Task: estimate the r2SCAN result for Ag2 Mg1 Se4 Si1 (space group I-42m).
Answer: density 4.82 g/cm³, energy above competing phases 39 meV/atom and cohesive energy 3.38 eV/atom